DFT results

Compound, Case, Method, Remark, Result
H-terminated GaN(0001̄) apart from the reaction site, "reaction SiH3* + H* → SiH4(g) (recombinative desorption) at two neighbouring top atoms (N-SiH3 and N-H), H adatoms at 0.75 per surface atom, 1.05 nm² cell", rev-vdW-DF2//r2SCAN+rVV10, not checked against measurements, reaction energy with products at infinite separation 5.19 eV
Ta(110) with 0.8×10¹⁴ Cl/cm² on its terrace, "etch step *Ta + *Cl → TaCl(g) (the Ta is an adatom, and takes Cl from the terrace), periodic surface cell, 1.23 nm² in area", RPBE//r2SCAN+rVV10, not checked against measurements; the open-shell product is less sure, overall reaction energy to the desorbed products 5.95 eV; desorption energy of the gaseous reaction product 5.67 eV; product desorption energy from the most stable adsorption geometry found 5.48 eV
LiF(100), "ligand transfer F* + Si(CH3)3(OCH3) → OCH3* + SiF(CH3)3, which hands OCH3 to a top Li atom (originally bonded to 5 F), 1.18 nm² cell", r2SCAN+rVV10, not checked against measurements; a surface atom is also pulled from its site, "energy of the adsorbed products relative to the separated reactants, before desorption 1.51 eV"
the reaction Si3H8* → SiH3SiH2SiH2* + H* on Ni-terminated δ-Ni2Si(100) (axes b < a < c) precovered with 5.7 Cl per nm², 1.05 nm² cell, RPBE//rev-vdW-DF2, not checked against measurements; an adsorbed state may be short-lived; it may split as it lands; an adsorbate has partly split, ΔE_rxn (species adsorbed separately) -0.07 eV
CH₃OH* dissociation to CH₃O* and H* on the Ir(111) surface with 1.9 preadsorbed EtCp ligands per nm², slab area 1.61 × 10⁻¹⁴ cm² per cell, rev-vdW-DF2, not checked against measurements, ΔE_rxn (species adsorbed separately) 0.17 eV
amorphous SiOₓ with x = 1.5 (modelled as Si44O66), "reaction Si-O + H2 → Si-H + H-O of one molecule with one Si-O bond, at one 1.6 Å bond picked as typical, with the attacked Si bonded to 4 O, and the leaving O to 2 Si at an angle of 156° to the bond", r2SCAN on r2SCAN+rVV10 geometries, the same calculation in r2SCAN+rVV10 missed its lab check on reaction energies; the glass is a bond-switching model; the attacked bond doesn't fully break, "reaction energy ΔE referenced to the isolated molecule and the bare glass, negative if favorable 1.68 eV"
hydroxylated anatase TiO₂(001) (4.7 terminal OH nm⁻²), "reaction O-H* + Ti(OEt)4 → O-Ti(OEt)3* + EtOH (first ligand exchange), slab model with a 1.28 nm² lateral cell", RPBE//r2SCAN+rVV10, not checked against measurements; other bonds change too; the path is probably at a poor site, E_rxn (separated products vs. separated reactants) -0.04 eV; energy cost of desorbing the gaseous product from the surface -0.60 eV
the reaction Al(CH3CH(CH2)CH3)(iPr-amd)* → Al(CH3CH(CH2)CH3)* + iPr-amd* on Al-terminated Ni2Al3(10-11), "iPr-amd: N,N'-diisopropylacetamidinate", optB88-vdW//rev-vdW-DF2, this method puts whole depositions too far uphill, ΔE_rxn (species adsorbed separately) -0.06 eV
reaction Si3H8* → SiH3SiH2* + SiH3* on Si-terminated PtSi(011) (axes b < a < c) precovered with 6.3 Cl per nm², slab area 1.58 × 10⁻¹⁴ cm² per cell, r2SCAN+rVV10//rev-vdW-DF2, not checked against measurements; the surface itself rearranges, ΔE_rxn (species adsorbed separately) -0.14 eV
reaction Ni(iPr-dad)* → Ni* + iPr-dad* on Al-terminated NiAl(100), "iPr-dad: 1,4-diisopropyl-1,4-diazabutadiene", r2SCAN+rVV10//rev-vdW-DF2, this method puts whole depositions too far uphill, ΔE_rxn (species adsorbed separately) -0.23 eV
the reaction SiH3I* → SiH2I* + H* on Si-terminated Mo5Si3(110), -, RPBE//rev-vdW-DF2, not checked against measurements, ΔE_rxn (species adsorbed separately) -0.76 eV
the reaction SiICH3* → SiCH3* + I* on Si/Ti-terminated Ti5Si3(0001), -, RPBE//rev-vdW-DF2, not checked against measurements; the program warned about an electronic state, ΔE_rxn (species adsorbed separately) -0.96 eV